First-principles data

| crystal | symmetry | method | E_form [eV/atom] | expt. |
|---|---|---|---|---|
| NbAlN2 | P-6 | SevenNet-l3i5 (machine-learned potential) | -0.82 | - |
| Mg3Sb2 | No. 224 | SevenNet-l3i5 (machine-learned potential) | -0.30 | Mg3Sb2 (P-3m1): formation enthalpy = -300.1 kJ/mol |
| Ta4TiNbC2N4 | P3m1 | MACE-MPA-0 (machine-learned potential) | -0.83 | - |
| InScBN3 | No. 164 | GGA-PBE | -0.10 | - |